{"formula": "ZnHfO₃ (zinc hafnium oxide)", "sg": "#38", "xc": "HSE06", "volume [Å³/atom]": 17}